wurtzite-stannite CdCu2SiSe4, O replacing Se (site 2 of 3), 1 of 16 replaced by r²SCAN => substitution energy -1.49 eV
HgTeO3 (space group P-1), Ga substituting for Hg (5-fold site), 1 in 8 by r²SCAN (remark: doubtful: two programs disagree under PBEsol) => substitution energy -2.03 eV
two-layer pseudowollastonite (CaSiO3), Nb replacing Si (site 1 of 2), 1 of 6 replaced by r²SCAN (remark: doubtful: two programs disagree under PBEsol) => substitution energy 3.10 eV
Sr2YAg2 (space group P4/mbm), In substituting for Ag, 1 in 12 by HSE06 (remark: doubtful: it includes the strain energy of another functional's geometry) => substitution energy -0.43 eV
Zn5Mg3S5Te3 (space group P3m1), Ga replacing Zn (site 5 of 5), 1 of 15 replaced by BEEF-vdW (remark: doubtful: it includes the strain energy of another functional's geometry) => substitution energy 1.01 eV
GeC (space group P3m1), Al replacing Ge (site 5 of 5), 1 of 15 replaced by r²SCAN => substitution energy -0.01 eV
AlPt6Mg5 (space group Immm), Ni replacing Pt (13-fold site), 1 of 12 replaced by PBEsol => substitution energy 1.27 eV
wurtzstannite SnZnCu2S4, Se replacing S (site 1 of 3), 1 of 16 replaced by SevenNet-0 (machine-learned potential) => substitution energy 0.18 eV
In2Y6C (space group Fm-3m), P replacing C, 1 of 4 replaced by r²SCAN => substitution energy -0.61 eV
D022 TiAl3 (space group I4/mmm), As substituting for Al (site 1 of 2), 1 in 27 by PBEsol => substitution energy -0.37 eV
InHf2N (space group R-3m), S replacing N, 1 of 7 replaced by HSE06 (remark: doubtful: it includes the strain energy of another functional's geometry) => substitution energy 1.75 eV
Al2MgO4 (space group Cmcm), Co replacing Mg, 1 of 6 replaced by SCAN+rVV10 (remark: doubtful: it includes the strain energy of another functional's geometry) => substitution energy 3.99 eV